According to HLE17, the (010) surface of Na3HoCl6 (space group P21/c) (7.2 Å film) has a CBM depth below vacuum of 7.74 eV.
At the GAM level, Sb2Se2Te (space group R3m) shows a computed largest Eg near the Fermi energy of 0.486 eV and a computed HOMO-LUMO gap of 0.486 eV.
According to PBEsol, the (001) surface of TlCdBr3 (space group Pnma) (7.6 Å film) has a computed energy gap of 3.21 eV.
According to r2SCAN, FeGa10La2 (space group Fmmm, orthorhombic) (remark: not the ground state) has a mean density of states in a window of roughly ±0.4 eV centred on EF of 0.288 states/eV per atom, a degree of spin polarisation around EF of -19.58 % and a largest local spin magnetic moment μ_spin of 2.251 Bohr magnetons.
At the HSE06 level, Al4Rh5Zr(1 1 0) surface (space group P4/mmm, tetragonal) (thickness t = 8.4 Å) shows a mean density of states in a window of roughly ±0.2 eV centred on EF of 0.406 states/eV per atom.
At the r2SCAN level, Ti5NbC2N4 (space group P3m1) shows a mean density of states in a window of roughly ±0.4 eV centred on EF of 0.333 states/eV per atom.
According to optB86b-vdW, the (111) surface of VPd3 (space group Pm-3m) (11.1 Å film) has a net magnetization of 0.26 Bohr magnetons per atom.
According to PBEsol, CIn2Y6(1 1 1) surface (space group Fm-3m, cubic) (thickness t = 11.2 Å) has a vacuum work function of 3.59 eV.
At the r2SCAN+D3(BJ) level, InSSbTe2 (space group Pm, monoclinic) shows a hole eff. mass (directional harmonic avg.) of 0.465 m0.
According to MN12-SX, zirconium(III) iodide (space group P-31m, trigonal) has a computed largest Eg near the Fermi energy of 0.446 eV.
According to r2SCAN, carbon at the nitrogen position (C(N)) in filled β-Mn-type Mo3NNi2 (1-in-4 replacement) has an energy of substitution of 1.13 eV.
According to HSE06, L21 InPd2Sc has a mean density of states in a window of roughly ±0.2 eV centred on EF of 0.396 states/eV per atom and a mean Fermi velocity ⟨vF⟩ of 8.129 10⁵ m/s.